Computed values

crystal, space group, method, density of states within about 0.2 eV of the Fermi level [states/eV per atom]
Ti2Ir6B, "Fm-3m, cubic", DFT-LDA, 0.367